{"compound": "Rb", "space_group": "I4/mmm, no. 139", "method": "DFT (r2SCAN)", "elastic constant C11 [GPa]": 3.0, "elastic constant C12 [GPa]": 2.5, "elastic constant C13 [GPa]": 2.4, "elastic constant C33 [GPa]": 3.2, "elastic constant C44 [GPa]": 1.8, "elastic constant C66 [GPa]": 1.9}
{"compound": "Li3AuGa2", "space_group": "I4_1/amd, no. 141", "method": "DFT (r2SCAN)", "calculated Eg (with SOC) [eV]": 0.00}
{"compound": "CsNpTe2Cl", "space_group": "P2_1/m, no. 11", "method": "r2SCAN+rVV10", "magnitude of the Np spin magnetic moment with spin-orbit coupling [μB]": 2.89}
{"compound": "AuCl", "space_group": "I4_1/amd, no. 141", "method": "r2SCAN + spin-orbit coupling", "valence-band spin splitting [meV]": 0.00, "valence-band spin-splitting coefficient α [eV Å]": 0.00, "conduction-band spin splitting [meV]": 0.00, "CB spin-splitting coefficient α [eV Å]": 0.00}
{"compound": "C18H22N2O6", "space_group": "C2, no. 5", "method": "r2SCAN+rVV10", "elastic constant C11 [GPa]": 16.2, "elastic constant C12 [GPa]": 8.6, "elastic constant C13 [GPa]": 9.8, "elastic constant C22 [GPa]": 14.9, "elastic constant C23 [GPa]": 8.5, "elastic constant C33 [GPa]": 29.4}
{"compound": "CrMn4Al3", "space_group": "P4/mmm, no. 123", "method": "DFT (r2SCAN)", "Cr–Mn nearest-neighbor distance [Å]": 2.59, "Mn–Al nearest-neighbor distance [Å]": 2.64}
{"compound": "LiErSe2", "space_group": "R-3m, no. 166", "method": "DFT (r2SCAN)", "elastic constant C11 [GPa]": 106, "elastic constant C12 [GPa]": 27.6, "elastic constant C13 [GPa]": 20.4, "elastic constant C33 [GPa]": 71.9, "elastic constant C44 [GPa]": 20.0, "elastic constant C14 [GPa]": -3.0}
{"compound": "CaAlF5", "space_group": "Immm, no. 71", "method": "DFT (r2SCAN)", "Al–F nearest-neighbor distance [Å]": 1.76, "Ca–F nearest-neighbor distance [Å]": 2.19}